## AlN(10-10) with NH2 on every surface Al and H on every surface N, one per atom, reaction N-AlMe2* + NH2 → N-AlMe(NH2)* + Me (ligand's substitution by a radical; following N-H* + AlMe3 → N-AlMe2* + CH4; the grafted Al is bonded to one N and one NH2 of the surface), in-plane supercell area 0.93 nm²
transition-state theory on HSE06-D3(BJ)//r2SCAN+rVV10 results
remark: not checked against measurements
log10 of the rate coefficient in s⁻¹ for crossing the barrier out of the adsorbed state at 300 °C: 2.7
log10 of the rate coefficient in s⁻¹ for crossing the barrier out of the adsorbed state at 400 °C: 4.2

## reaction iPr-amd* → CH3CH(CH3)NCCH3* + CH3CH(CH3)N* on Co/Si-terminated CoSi2(110), iPr-amd: N,N'-diisopropylacetamidinate
optB88-vdW//rev-vdW-DF2 results
remark: the same calculation in rev-vdW-DF2 missed its lab check
activation barrier relative to the adsorbed reactant: 0.71 eV

## initially adsorbate-free Cu(111) slab with F added at an areal density of 6.1 nm⁻², recoil ejection of Cu from the surface, outward kick perpendicular to the surface on the Cu atom (9 Cu-Cu plus 1 Cu-F surface bonds, 1.44 Å below the top atom), 0.66 nm² supercell at 0 K
r2SCAN molecular dynamics results
remark: not checked against measurements; may be off, as the trajectory didn't conserve energy well
outward kinetic energy of escaped copper (estimated, 5.739 eV recoil): 0.01 eV

## clean (101)-oriented anatase-type TiO2 surface, N atom (bonded to 2 C, and to Ti of the surface) of intact adsorbed pyridine, coverage 0.86 × 10¹⁴ cm⁻²
PBEsol ΔSCF on r2SCAN+rVV10 geometries results
N 1s binding energy (referenced to the vacuum level of the adsorbate-free surface, calibrated to one measured line): 405.18 eV